At the LAK on r2SCAN geometries level, P63mc 4H-SiC with 6.25% Mn occupancy of the Si sublattice (3.0×10²¹ cm⁻³) (periodic array of neutral dopants, site beside 4 C (quasi-cubic), at the undoped r2SCAN lattice, site symmetry 3m, no spin-orbit coupling) (remark: not checked against measurements; another form is close in energy, and other methods may prefer it) shows an average energy above EV of the second-lowest minority-spin Mn d-derived level in the CB of 5.06 eV, a bottom of the second-lowest minority-spin Mn d level in the conduction band above the valence band edge of 4.17 eV, a top of the second-lowest minority-spin Mn d state within the conduction band, measured from the VBM of 5.95 eV, a filling of the second-lowest minority-spin Mn d level in the conduction band of 0.0 % and a percentage of the second-lowest minority-spin Mn d level in the conduction band localized on Mn of 34 %.